{"formula": "alpha-AgGaO2", "sg": "R-3m", "case": "(01-12) surface", "xc": "r2SCAN+rVV10", "ionization energy [eV]": 5.51}
{"formula": "Th2N2Te", "sg": "I4/mmm", "case": "(103) surface", "xc": "r²SCAN", "ionization energy [eV]": 3.97}
{"formula": "lithium protactinium oxide (LiPaO3)", "sg": "R-3m, no. 166", "case": "(0001) facet", "xc": "r2SCAN+rVV10", "ionization energy [eV]": 5.64}
{"formula": "potassium cobalt sulfide (KCoS2)", "sg": "P63/mmc, no. 194", "case": "(10-12) facet, NM calculation", "xc": "r2SCAN+rVV10", "ionization energy [eV]": 3.98}
{"formula": "YTeBr", "sg": "Pmmn, no. 59", "case": "(001) facet", "xc": "r2SCAN+D4", "ionization energy [eV]": 5.75}
{"formula": "ThN2H2", "sg": "P21/m, no. 11", "case": "(10-1) facet", "xc": "r2SCAN+rVV10", "ionization energy [eV]": 4.04}
{"formula": "MgO", "sg": "Fm-3m", "case": "(100) surface", "xc": "r²SCAN", "ionization energy [eV]": 5.44, "expt.": "ionisation energy = 6.7 eV (rock-salt, (100) face)"}
{"formula": "delafossite silver aluminate", "sg": "R-3m, no. 166", "case": "(01-12) facet", "xc": "r2SCAN+rVV10", "ionization energy [eV]": 5.33}
{"formula": "CeSbH", "sg": "P63/mmc", "case": "(10-10) surface", "xc": "r2SCAN+rVV10", "ionization energy [eV]": 4.16}
{"formula": "thallium silver gold telluride (TlAg2AuTe2)", "sg": "C2/m, no. 12", "case": "(001) facet", "xc": "r2SCAN+rVV10", "ionization energy [eV]": 3.90}
{"formula": "yttrium chloride", "sg": "C2/m, no. 12", "case": "(001) facet", "xc": "r2SCAN+D4", "ionization energy [eV]": 8.59}
{"formula": "BiZnO2Cl", "sg": "P21/m, no. 11", "case": "(001) facet", "xc": "r2SCAN+D4", "ionization energy [eV]": 6.84}
{"formula": "HfNF", "sg": "Pbcm", "case": "(100) surface", "xc": "r²SCAN", "ionization energy [eV]": 7.81}
{"formula": "AcB2P2O2N5", "sg": "Pmn21, no. 31", "case": "(110) facet", "xc": "r²SCAN", "ionization energy [eV]": 4.72}
{"formula": "CsInZr2O6", "sg": "C2/m", "case": "(010) surface", "xc": "r2SCAN+rVV10", "ionization energy [eV]": 4.41}
{"formula": "barium germanide (Ba2Ge)", "sg": "Pnma, no. 62", "case": "(001) facet", "xc": "r2SCAN+rVV10", "ionization energy [eV]": 2.15}
{"formula": "NaGaIBr", "sg": "Cmcm, no. 63", "case": "(010) facet", "xc": "r2SCAN+rVV10", "ionization energy [eV]": 5.46}
{"formula": "lithium cobalt oxide", "sg": "Fd-3m, no. 227", "case": "(100) facet, NM calculation", "xc": "r²SCAN", "ionization energy [eV]": 4.52}
{"formula": "boron oxyfluoride", "sg": "Pca21, no. 29", "case": "(010) facet", "xc": "r2SCAN+D4", "ionization energy [eV]": 10.89}
{"formula": "LaN", "sg": "Imm2", "case": "(010) surface", "xc": "r²SCAN", "ionization energy [eV]": 2.86}
{"formula": "PbHfO4", "sg": "P2/c", "case": "(010) surface", "xc": "r2SCAN+rVV10", "ionization energy [eV]": 7.31}
{"formula": "ordered Li2Hg0.25Cd0.75Cl4", "sg": "C2/m, no. 12", "case": "(001) facet", "xc": "r2SCAN+rVV10", "ionization energy [eV]": 7.89}
{"formula": "chalcopyrite BeCN2", "case": "(110) facet", "xc": "r²SCAN", "ionization energy [eV]": 6.37}
{"formula": "YZnAsO", "sg": "R-3m, no. 166", "case": "(0001) facet", "xc": "r²SCAN", "ionization energy [eV]": 4.08}